Within DFT (r2SCAN), Na6CdSn2 (P-62m) is found to have a volume of 27.7 Å³ per atom.
ZrMoP4 (Cm) was studied in DFT (r2SCAN), where its bulk modulus equals 148 GPa.
BiCu<sub>3</sub>S<sub>8</sub> (R-3, no. 148) was studied in r2SCAN+rVV10, where its formation energy equals -0.19 eV per atom.
LaNiBe<sub>12</sub> (Fm-3c, no. 226) was studied in r2SCAN+rVV10, where its net magnetic moment equals 0.00 μB per atom.
Within the Bethe-Salpeter equation (on r2SCAN's bands), sodium molybdate (Na<sub>2</sub>MoO<sub>4</sub>) (Fd-3m, no. 227) (gap: HSE06) is found to have a binding energy of the lowest singlet exciton by the Bethe-Salpeter equation of 2.932 eV, a height of the first bright exciton above the lowest singlet of 276 meV, a total oscillator strength of the first bright exciton of 0.85 per nm³, a best-polarised oscillator strength of the first bright exciton of 0.9 per nm³ and a height of the lowest singlet exciton above the lowest triplet of 493.1 meV.
CaScMoO<sub>4</sub> (Pnma, no. 62) was studied in r2SCAN+U, where its largest atomic moment equals 1.67 μB, its magnetisation equals 0.00 T and its lead of parallel spins over the best other order equals -124 meV per magnetic atom.
Within DFT (PBE), AgPaO3 (I41/amd) is found to have a net magnetic moment of 0.00 μB per atom.
Li<sub>2</sub>FeO<sub>3</sub> (Cmc2<sub>1</sub>, no. 36) was studied in a study of an altermagnet's splitting in HSE06 (with r2SCAN+U's k-mesh correction) (remark: from a coarse k-mesh), where its mean altermagnetic splitting in HSE06 equals 0.035 eV.
Within hybrid DFT (HSE06), BaMg(CO3)2 (R-3c) is found to have a calculated band gap of 6.26 eV.
CeYGa<sub>4</sub> (P6/mmm, no. 191) was studied in DFT (r2SCAN), where its formation energy equals -0.75 eV per atom.
TlAgSe (P4/nmm, no. 129) was studied in hybrid DFT (HSE06), where its calculated band gap equals 0.83 eV.
Within r2SCAN+rVV10, ErTmN<sub>2</sub> (R-3m, no. 166) (remark: 4f moments left out) is found to have a net magnetic moment of 0.00 μB per atom.
Cs<sub>2</sub>NaLuI<sub>6</sub> (Fm-3m, no. 225) was studied in r2SCAN+rVV10, where its volume equals 43.4 Å³ per atom.
Na<sub>3</sub>WO<sub>3</sub>F<sub>3</sub> (R3, no. 146) was studied in r2SCAN+rVV10, where its net magnetic moment equals 0.00 μB per atom.
AgBiTe2 (P3m1) (no spin) was studied in r2SCAN+rVV10, where its density equals 7.32 g/cm³ and its cohesive energy equals 2.85 eV/atom. As measured, AgBiTe2 (phase not stated) has a density of 8.14 g/cm³ (X-ray density).
Sm<sub>7</sub>Hg<sub>6</sub>Si<sub>2</sub> (P2/m, no. 10) was studied in DFT (r2SCAN), where its density equals 10.00 g/cm³, its energy above competing phases equals 57 meV/atom and its states at Fermi level equals 0.78 per eV per atom.